{"formula": "electron-induced heterolytic cleavage MoSF2 → MoSF⁺ + F⁻ in the gas phase", "xc": "r²SCAN-D4//ωB97X-D3(BJ)", "remark": "not checked against measurements", "thermochemical threshold at 0 K [eV]": 10.58}
{"formula": "interstitial O in amorphous In-Ga-Zn oxide (In:Ga:Zn = 2:1:1)", "case": "at a site where it rests at charge 0 as a peroxide ion, with O bonded to Ga at 2.01 Å, In at 2.18 Å, and O bonded to In at 2.20 Å, In at 2.21 Å, In at 2.60 Å, Fermi level at the conduction band minimum, against ½O2", "xc": "r2SCAN", "remark": "a learned potential made the glass; not checked against measurements, and a related check on crystals missed; a single hole may be bound too weakly; one site in one model", "energy of formation for charge state -1 [eV]": 0.40}
{"formula": "HfBr4 adsorbed on Si(100)-(2×1) with one OH and one H per dimer, all OH on the same side of the row", "case": "undissociated, 0.85 molecules/nm²", "xc": "HSE06-D3//r²SCAN+rVV10", "remark": "not checked against measurements", "adsorbate binding energy E_b (more negative = stronger binding) [eV]": -1.37}
{"formula": "(100)-oriented Si substrate (2×1, every dimer atom bonded to one H) relative to an amorphous SiO2 substrate (4.1 OH/nm²)", "case": "initial uptake of HfCl4 after the inhibitor (dimethylamino)trimethylsilane (100 Pa; a full layer wherever it stays), precursor gas at 10 Pa", "xc": "transition-state theory on optB88-vdW//r²SCAN+rVV10 (no better than guessing on published processes)", "remark": "r2SCAN+rVV10 missed its lab check on sticking probabilities; first steps on ideal surfaces, not a film's selectivity; one patch of a glass that a learned potential made; the limits are for a further step that takes 1 s or no time; the slab has a lower form; this approach missed its lab check on selectivity; uptake on SiO2 may be too high", "lower limit of the log10 uptake rate ratio (H-terminated Si/SiO2) at 150 °C": -6.3, "lower limit of the log10 uptake rate ratio (H-terminated Si/SiO2) at 250 °C": -4.9, "high end of the range of log10(rate of uptake on Si with H termination / rate on SiO2) at 150 °C": 0.4, "high end of the range of log10(rate of uptake on Si with H termination / rate on SiO2) at 250 °C": 0.4}
{"formula": "gaseous CF2BrCF2Br⁻", "case": "doublet, anion of: 1,2-dibromotetrafluoroethane", "xc": "ωB97X-D3(BJ)", "minimum Br atomic spin population (Hirshfeld)": 0.13, "highest bromine atomic spin population (Hirshfeld)": 0.31, "minimum C atomic spin population (Hirshfeld)": 0.06, "highest carbon atomic spin population (Hirshfeld)": 0.41, "minimum F atomic spin population (Hirshfeld)": 0.00, "highest fluorine atomic spin population (Hirshfeld)": 0.04}
{"formula": "gas-phase reaction Mo(CO)5(NCMe) → Mo(CO)4(NCMe) + CO", "case": "NCMe: acetonitrile", "xc": "PBE0-D3(BJ)", "reactant Mo-C distance to the leaving group [Å]": 2.043, "Wiberg-Mayer bond order to the leaving group (total)": 0.82, "relaxed bond stiffness (inverse compliance) of the bond being cleaved [N/m]": 203, "net charge on the dissociating ligand in the undissociated reactant from Bader analysis [e]": -0.26, "D_e to unrelaxed fragments [kJ/mol]": 188}
{"formula": "gas-phase reaction Hf(CH3)2Cp2 + SiH3OH → Hf(OSiH3)(CH3)2Cp + CpH", "case": "second reactant: a molecular model of a lone silanol, in its smallest model; surface modeled: silica", "xc": "ωB97X-D3(BJ)", "ΔS of reaction at 1 bar and 298 K [J/(mol K)]": 46.5, "ΣZPE(products) − ΣZPE(reactants) [kJ/mol]": -7.2}
{"formula": "gas-phase dissociation B(SiMe3)Cl2 → BCl2 + SiMe3", "xc": "PBE0-D3(BJ)//ωB97X-D3(BJ)", "remark": "not checked against measurements", "bond dissociation energy at 0 K [eV]": 3.69}
{"formula": "the reaction CHCHCHCC* → CHCHCH* + C2* on Ni/Si-terminated NiSi(111)", "xc": "RPBE//rev-vdW-DF2", "remark": "not checked against measurements", "reaction energy at infinite separation of the adsorbed species [eV]": -0.01}
{"formula": "gas-phase ligand exchange Ru(EtCp)(dmpd) + Al(CH3)3 → Ru(dmpd)(CH3) + Al(EtCp)(CH3)2", "case": "dmpd: 2,4-dimethylpentadienyl", "xc": "ωB97X-D3(BJ)", "length of the reacting Ru–C bond in the first reactant [Å]": 2.18, "Ru–C Mayer bond order in the first reactant (reacting bond)": 2.23, "Hirshfeld partial charge on the Ru atom of the first reactant [e]": 0.34, "r(Al-C) for the reacting bond of reactant 2 [Å]": 1.96, "Mayer bond order of the second reactant's reacting aluminum–carbon bond": 1.05, "aluminum partial charge in reactant 2 (Hirshfeld scheme) [e]": 0.59}
{"formula": "a-SiO2", "case": "one H2 molecule, at one supercell's bottleneck, ringed by 9 Si and 9 O atoms and centred 2.25 Å from the nearest atom of the empty host, with a closest H–O contact of 2.18 Å", "xc": "rev-vdW-DF2 on r²SCAN+rVV10 geometries", "remark": "not checked against measurements; a learned potential made the glass", "permeation barrier (highest point on the lowest-barrier path through the glass, relative to the free gas) [eV]": 0.37, "E_TS − E_min for diffusion (TS: highest point of the easiest path through the glass, min: lowest-energy site) [eV]": 0.51}
{"formula": "Mo(110) (clean surface)", "case": "reaction [C5H4N]* + Hf(NMe2)4 → NMe2* + [C5H4N]Hf(NMe2)3* (Hf(NMe2)4 = tetrakis(dimethylamido)hafnium) at a full inhibitor layer of pyridine (bound by pyridine → C5H4N* + ½ H2; 4.6 per nm²), simulation cell cross-section 1.54 nm²", "xc": "r²SCAN+rVV10", "remark": "not checked against measurements; a structure isn't fully relaxed; from a constrained structure, not a true saddle", "ΔE_TS (vs. separated reactants) [eV]": 2.84, "activation energy E_a referenced to the adsorbed state [eV]": 3.54}
{"formula": "Cu2O(100) with 5.6 bridging OH per nm² (a model of copper's native oxide)", "case": "reaction [C4H9S]* + Ru(tmm)(CO)3 → [C4H9S]Ru(tmm)(CO)2* + CO (Ru(tmm)(CO)3 = tricarbonyl(trimethylenemethane)ruthenium) at a full inhibitor layer of butanethiol (bound by BuSH + OH* → C4H9S* + H2O; 5.6 per nm²), 1.43 nm² cell, gas at 10 Pa", "xc": "transition-state theory on optB88-vdW//r²SCAN+rVV10", "remark": "not checked against measurements; from a constrained structure, not a true saddle; with estimated vibrations", "Arrhenius activation energy of the surface reaction starting from the adsorbed state at 250 °C [eV]": 6.46, "lg(k/s⁻¹) for the reaction starting from the adsorbed state, 250 °C": -49.3, "base-10 logarithm of the reactive sticking coefficient, 250 °C": -63.2}
{"formula": "bare AlN (10-10) substrate", "case": "intact adsorbed CO2, adsorbed at an areal density of 1.08/nm²", "xc": "r²SCAN on r²SCAN+rVV10 geometries", "adsorbate-induced vacuum level shift relative to the adsorbate-free surface [eV]": 0.59}
{"formula": "TaSi2", "sg": "P6_222, no. 180", "case": "vacancy-mediated migration of Zn, on the Si sublattice, in a pair with one Si vacancy", "xc": "optB86b-vdW on r²SCAN geometries", "remark": "the same calculation in r2SCAN missed its lab check", "diffusion activation energy at constant vacancy concentration [eV]": 0.79}
{"formula": "chlorine substituting for oxygen in amorphous InGaZnO4 with a low density of 5.24 g/cm³", "case": "relative to half a molecule each of Cl2 and O2, electron chemical potential at the CBM, O site with original nearest neighbours Ga at 1.81, 1.86 Å and Zn at 2.00 Å", "xc": "HSE06", "remark": "a learned potential made the glass; not checked against measurements; one site in one model; the ion has left its site, so it's more like an interstitial near a neutral vacancy", "energy of formation for charge state -1 [eV]": 2.69}
{"formula": "gas-phase dissociative electron attachment e⁻ + ZrCl(NMe2)2 → ZrCl(NMe2) + NMe2⁻", "xc": "PBE0-D3(BJ)//ωB97X-D3(BJ)", "remark": "not checked against measurements; a ground state's spin is unsure", "thermochemical threshold at 0 K [eV]": 3.51}
{"formula": "Al in place of one Rh atom 2.2 Å below the stepped Rh(211) surface", "xc": "r²SCAN+rVV10 on rescaled rev-vdW-DF2 geometries", "remark": "the same calculation in rev-vdW-DF2 missed its lab check on pure metals; the slab may have a lower magnetic state", "reaction energy ΔE for host + Al(s) → Al-substituted host + Rh(s) [eV]": -2.27, "segregation energy relative to the equivalent site 4.5 Å below the surface (negative if this site is favored) [eV]": -0.53}
{"formula": "Ca2SnGe2", "sg": "P4/mbm", "case": "r2SCAN structure", "xc": "r2SCAN", "average Fermi velocity [×10⁵ m/s]": 6.82}
{"formula": "uncoated GaN(10-10) substrate", "case": "ordered monolayer of the thiol C18H38S (R-SH → RS* + H*, R = octadecyl, H* on a surface anion), Γ = 2.43 molecules nm⁻², 2/cell", "xc": "rev-vdW-DF2", "remark": "this kind of calculation missed its lab check; such tilts were far too large", "mean θ_tilt (tail axis to surface normal) [deg]": 65}
{"formula": "the first transition state in the aqueous cleavage of the Si-N bond of SiF2-NH in the ring SiF2NH(SiH2NH)2 (a cluster model of silicon nitride) by water", "case": "3 further explicit waters, in pure water, associative path; at this point: Si-O forms", "xc": "ωB97M-V/SMD//B3LYP-D4", "Si-N Wiberg bond order (bond to the leaving group)": 0.77, "IAO partial charge of the central Si [e]": 1.92, "IAO atomic charge on the departing N atom [e]": -1.19, "Wiberg bond index of the forming Si–O bond": 0.16}
{"formula": "atomic O adsorbed on hydroxylated α-Al2O3(0001), with 15.3 bridging OH per nm²", "case": "areal density of adsorbates: 0.73 nm⁻²", "xc": "r²SCAN+rVV10", "adsorbate charge state from Bader charge analysis (net charge, electron gain negative) [e]": -0.57, "adsorption-induced change in vacuum level, ΔE_vac [eV]": 0.53, "modulus of the adsorbate's Hirshfeld-projected spin magnetic moment [Bohr magnetons]": 0.00}
{"formula": "Hf0.5Zr0.5O2:(In,Ta) in the polar Pca2₁ phase, on 12.5% and 12.5% of cation sites respectively", "case": "zero stress, single Hf12Zr12In4Ta4O64 SQS cell, homogeneous polarization switching with polar and spacer layers interchanged", "xc": "r2SCAN", "remark": "the same calculation in r2SCAN+rVV10 missed its lab check; real films switch at far lower fields", "intrinsic coercive field from the maximum slope of the switching path, forward [MV/cm]": 16.9, "intrinsic coercive field for backward switching, from the steepest slope of the energy path [MV/cm]": 12.2}
{"formula": "amorphous In-Ga-Zn oxide (In:Ga:Zn = 1:3:2)", "case": "Ga atom (neighbours O at 1.80, 1.84, 1.86 and 1.87 Å; nearest metal Zn at 2.92 Å; 2.35 Å from the defect) at interstitial H (charge +1; as a hydroxyl; nearest metals Ga at 2.3 Å, Zn at 2.7 Å, In at 2.7 Å, Ga at 2.9 Å and In at 2.9 Å)", "xc": "LAK ΔSCF on r²SCAN geometries", "remark": "not checked against measurements; a learned potential made the glass; without the cell's charged background, about 0.2 eV higher per unit of positive charge", "Ga 2p binding energy relative to the average for gallium in the defect-free film [eV]": 0.40}
{"formula": "ordered Sc0.125Al0.875N", "sg": "Cm, no. 8", "case": "S dopant on a N site, ordered alloy, Wyckoff position 2a, coordinated by 4 Al at an average distance of 1.94 Å", "xc": "r²SCAN with HSE06 band edges", "remark": "a further charge may be stable; this method missed its lab check", "highest stable charge q [e]": 1, "minimum stable charge state [e]": 0.00}
{"formula": "Ru(0001) (clean surface)", "case": "inhibitor layer of diethyl sulfide (bound by Et2S → C2H5S* + C2H5*), simulation cell cross-section 1.57 nm²", "xc": "RPBE//r²SCAN+rVV10", "remark": "r2SCAN+rVV10 missed its lab check on layers' densities and losses; this form may be reached only by further steps", "differential reaction energy per molecule between coverages of 0 and 0.6 nm⁻² [eV]": -1.52, "differential reaction energy per molecule between coverages of 0.6 and 1.3 nm⁻² [eV]": -1.09, "differential reaction energy per molecule between coverages of 1.3 and 1.9 nm⁻² [eV]": -0.93, "differential reaction energy per molecule between coverages of 1.9 and 2.5 nm⁻² [eV]": -0.21, "differential reaction energy per molecule between coverages of 2.5 and 3.2 nm⁻² [eV]": 1.42}
{"formula": "Ti in place of Zr at the 180° domain wall on (010) in polar orthorhombic (Pca21) ZrO2", "case": "with the tetragonal pattern reversed and the polar layers in register, which is locally Pbca, charge 0, defect at (0, 0, 0) of the non-polar parent's cell, one defect per 54 Å² of wall, wall moving with oxygen crossing the cation plane", "xc": "LDA on r²SCAN+rVV10 geometries", "remark": "not checked against measurements", "barrier to the wall stepping through the defect in the more favorable direction [eV]": 0.578, "barrier to the wall stepping through the defect in the less favourable direction [eV]": 0.612, "maximum cumulative energy rise as the domain wall passes the defect, easier direction [eV]": 0.738, "maximum cumulative energy rise as the domain wall passes the defect, harder direction [eV]": 0.744, "energy barrier for moving the defect-free domain wall over the same wall area [eV]": 0.690}
{"formula": "amorphous Ta2O5 with 4.7 OH per nm²", "case": "reaction O-H* + Ru(tmm)(CO)3 → O-Ru(CO)3(tmm·H)* (Ru(tmm)(CO)3 = tricarbonyl(trimethylenemethane)ruthenium) at a full inhibitor layer of butanethiol (bound by BuSH + OH* → C4H9S* + H2O; 3.1 per nm²), less one molecule per cell,, 1.27 nm² cell", "xc": "rev-vdW-DF2//r²SCAN+rVV10", "remark": "not checked against measurements; one patch of a glass that a learned potential made; the slab has a lower form", "ΔE, separated reactants → adsorbed products [eV]": -0.74}
{"formula": "SiGe (space group F-43m) doped with 3.7×10²⁰ cm⁻³ B occupying 1.56% of the Si sublattice", "case": "ordered alloy, periodically repeated neutral dopants, lattice constants fixed at the undoped r2SCAN values, no SOC", "xc": "LAK on r²SCAN geometries", "remark": "not checked against measurements", "penetration of the Fermi level into the valence band of the impurity-free host with as many holes in a uniform negative background [eV]": 0.187}
{"formula": "unsupported (100) nanosheet comprising 6 cationic layers of orthorhombic Pca21-Hf0.5Zr0.5O2", "case": "polarization along c, alternating Hf and Zr planes, 2 O replaced by NH per 26 Å² cell on each surface", "xc": "HSE06 on r²SCAN+rVV10 geometries", "remark": "this method missed its lab check; sensitive to the arrangement of H; the k-mesh can miss a band edge", "ionization energy from the bulk VBM at the positive polar surface [eV]": 6.46, "bulk-referenced ionization potential of the negatively polarized surface [eV]": 6.64}
{"formula": "SiF4 + Si2H6 → SiH3SiF3 + SiH3F (silylation, gas phase)", "xc": "transition-state theory with Eckart tunneling on ωB97M-V//ωB97X-D3(BJ)", "remark": "not checked against measurements", "log10 of the per-collision reaction probability at 100 °C in the high-pressure limit": -37.0, "log10 of the per-collision reaction probability at 200 °C in the high-pressure limit": -30.2, "log10 of the per-collision reaction probability at 300 °C in the high-pressure limit": -25.7, "log10 of the per-collision reaction probability at 400 °C in the high-pressure limit": -22.5}
{"formula": "initially bare Al(110), after adsorbing 6.7 N per nm²", "case": "reaction NH3(g) → N(surface) + 3/2 H2(g), 0.90 nm² cell", "xc": "rev-vdW-DF2//r²SCAN+rVV10", "remark": "r2SCAN+rVV10 missed its lab check; a rebuilt layer, which a real surface needn't reach", "mean reaction energy between zero coverage and this coverage [eV]": -0.94}